Simulation summary

[rev-vdW-DF2] (CH3)3CN dissociation step Mo((CH3)3CN)2(N(CH3)2)2* → Mo((CH3)3CN)(N(CH3)2)2* + (CH3)3CN* on Mo(321), CO precoverage 5.4 nm⁻², 1.67 nm² surface supercell (remark: the barrier may be far too high, as the path may not begin at the reactant's lowest pose; the layer rearranges into a higher form than its reference, and a lower one may exist): Mo-N distance in the transition state (breaking bond) = 2.59 Å, magnitude of the transition state's imaginary frequency (rigid slab) = 64 cm-1, net Bader charge on the adsorbate in the transition state = -1.64 e, zero-point correction to the forward barrier = -0.02 eV